Calculated properties

In experiments on TiF4 (Pnma), the density is 2.798 g/cm³ (293.7 K) and the cohesive energy is 5.06 eV per atom (heats of formation). At the r²SCAN+rVV10 level, titanium fluoride (TiF$_{4}$) (P2$_{1}$/c, #14) shows a density of 3.32 g/cm³ and a cohesive energy of 5.34 eV/atom.
At the r2SCAN level, iridium nitride (IrN$_{2}$) (Pa$\bar{3}$, #205) shows a density of 13.09 g/cm³, an energy above competing phases of 486 meV/atom, a cohesive energy of 5.09 eV/atom and a states at Fermi level of 0.55 per eV per atom.
According to r²SCAN+rVV10, Sb2SiS5 (P2/c) has a density of 3.33 g/cm³, an energy above competing phases of 30 meV/atom and a cohesive energy of 3.68 eV/atom.
At the r2SCAN level, MoB$_{2}$O$_{6}$ (P2, #3) shows a density of 3.17 g/cm³ and a cohesive energy of 6.19 eV/atom.
At the r2SCAN level, copper hafnium vanadium oxide (CuHfVO$_{5}$) (P$\bar{1}$, #2) shows a density of 7.34 g/cm³ and a cohesive energy of 6.22 eV/atom.
At the r²SCAN+U level, potassium iron aluminum oxide (K$_{4}$Fe$_{3}$AlO$_{8}$) (Cc, #9) shows a density of 3.32 g/cm³ and an energy above competing phases of 42 meV/atom.
At the r2SCAN level, SrW$_{3}$ intermetallic (Immm, #71) shows a density of 11.13 g/cm³, an energy above competing phases of 171 meV/atom, a cohesive energy of 6.25 eV/atom and a states at Fermi level of 0.50 per eV per atom.
At the r2SCAN level, scandium titanium nitride (Sc$_{3}$Ti$_{4}$N$_{8}$) (I4/mmm, #139) shows a density of 4.57 g/cm³, an energy above competing phases of 191 meV/atom, a cohesive energy of 6.35 eV/atom and a states at Fermi level of 0.12 per eV per atom.
Experimentally, Mn4Si7 (tetragonal Mn4Si7 type, P-4c2) has a density of 5.186 g/cm³. At the r2SCAN level, higher manganese silicide Mn$_{4}$Si$_{7}$ (no spin) shows a density of 5.20 g/cm³, a cohesive energy of 4.16 eV/atom and a states at Fermi level of 0.849 per eV per atom.
According to r2SCAN, Sc$_{3}$Pt$_{3}$SiP$_{2}$ (P$\bar{6}$2m, #189) has a density of 9.46 g/cm³, an energy above competing phases of 37 meV/atom, a cohesive energy of 5.85 eV/atom and a states at Fermi level of 0.41 per eV per atom.
At the r2SCAN level, iron aluminum silicide (Fe$_{2}$Al$_{2}$Si$_{3}$) (P$\bar{1}$, #2) shows a density of 4.10 g/cm³, an energy above competing phases of 57 meV/atom and a cohesive energy of 4.56 eV/atom.
According to r²SCAN+rVV10, ZrSiSe$_{4}$ (P2$_{1}$/c, #14) has a density of 4.62 g/cm³, an energy above competing phases of 6 meV/atom and a cohesive energy of 4.63 eV/atom.
According to r2SCAN, gold molybdenum oxide (Au$_{2}$MoO$_{4}$) (C2/c, #15) has a density of 9.15 g/cm³ and a cohesive energy of 4.58 eV/atom.
At the r²SCAN+rVV10 level, Re2RuZn2P3 (Pnma) shows a density of 10.57 g/cm³, a cohesive energy of 4.85 eV/atom and a states at Fermi level of 0.421 per eV per atom.
According to r²SCAN+U, Sr2YMnO5 (P4/nmm) has a density of 5.24 g/cm³ and an energy above competing phases of 56 meV/atom.
According to r2SCAN, titanium cobalt carbide (Ti$_{5}$CoC$_{5}$) (P4/nmm, #129) has a density of 5.24 g/cm³, a cohesive energy of 6.88 eV/atom and a states at Fermi level of 0.247 per eV per atom.
At the r2SCAN level, strontium yttrium selenide (Sr$_{2}$Y$_{2}$Se$_{5}$) (C2/m, #12) shows a density of 4.48 g/cm³, an energy above competing phases of 23 meV/atom and a cohesive energy of 4.99 eV/atom.
At the r2SCAN level, cobalt aluminum boride (CoAlB) (Cmcm, #63) shows a density of 5.32 g/cm³, an energy above competing phases of 187 meV/atom, a cohesive energy of 5.01 eV/atom and a states at Fermi level of 0.35 per eV per atom.
At the r²SCAN+U level, lithium aluminum chromium oxide (LiAlCr$_{4}$O$_{6}$) (C222, #21) shows a density of 4.20 g/cm³ and an energy above competing phases of 84 meV/atom.
At the r²SCAN+rVV10 level, Ir3BSb (I4/mmm) shows a density of 15.64 g/cm³, an energy above competing phases of 367 meV/atom, a cohesive energy of 6.25 eV/atom and a states at Fermi level of 0.79 per eV per atom.
According to r2SCAN, GeRu$_{2}$O$_{5}$ (Pmn2$_{1}$, #31) has a density of 7.17 g/cm³, an energy above competing phases of 63 meV/atom, a cohesive energy of 5.12 eV/atom and a states at Fermi level of 0.38 per eV per atom.
At the r2SCAN level, potassium nickel oxide (KNiO$_{2}$) (P$\bar{1}$, #2) shows a density of 3.66 g/cm³, an energy above competing phases of 35 meV/atom and a cohesive energy of 4.12 eV/atom.
At the r2SCAN level, TcAu2Tl5 (P21/m) shows a density of 12.21 g/cm³, an energy above competing phases of 59 meV/atom, a cohesive energy of 2.92 eV/atom and a states at Fermi level of 0.48 per eV per atom.
According to r2SCAN, scandium vanadium nitride (Sc$_{2}$VN$_{3}$) (P6$_{3}$/mmc, #194) has a density of 4.94 g/cm³ and a cohesive energy of 6.34 eV/atom.
According to r2SCAN, tungsten manganese boride (W$_{3}$Mn$_{2}$B$_{4}$) (Imm2, #44) has a density of 12.58 g/cm³, an energy above competing phases of 85 meV/atom, a cohesive energy of 6.47 eV/atom and a states at Fermi level of 0.31 per eV per atom.
According to r²SCAN+rVV10, lanthanum rhenium arsenide (LaRe$_{2}$As$_{5}$) (P$\bar{1}$, #2) (no spin) has a density of 8.92 g/cm³, a cohesive energy of 4.97 eV/atom and a states at Fermi level of 0.126 per eV per atom.
According to r2SCAN, MnGeS$_{3}$ (C222$_{1}$, #20) has a density of 3.20 g/cm³, an energy above competing phases of 12 meV/atom and a cohesive energy of 3.87 eV/atom.
Experiment gives Re (P63/mmc) a density of 21.02 g/cm³ (hcp, 293 K) and a cohesive energy of 774 kJ/mol, or 8.02 eV per atom (sublimation enthalpy at 298 K). At the r2SCAN level, hcp Re (P63/mmc) shows a density of 21.04 g/cm³, a cohesive energy of 7.54 eV/atom and a states at Fermi level of 0.713 per eV per atom.
At the r²SCAN+rVV10 level, MgSiO2(CO3) (Pc) shows a density of 2.93 g/cm³, an energy above competing phases of 85 meV/atom and a cohesive energy of 6.05 eV/atom.
At the r2SCAN level, barium manganese nitride (BaMn$_{2}$N$_{2}$) (P3, #143) shows a density of 5.28 g/cm³, an energy above competing phases of 37 meV/atom and a cohesive energy of 4.26 eV/atom.
At the r2SCAN level, yttrium aluminum oxide (YAl$_{3}$O$_{6}$) (P2$_{1}$/c, #14) (no spin) shows a density of 4.56 g/cm³ and a cohesive energy of 6.63 eV/atom.
At the r2SCAN level, indium tantalum fluoride (InTaF$_{3}$) (P1, #1) shows a density of 6.35 g/cm³, an energy above competing phases of 37 meV/atom, a cohesive energy of 5.07 eV/atom and a states at Fermi level of 0.11 per eV per atom.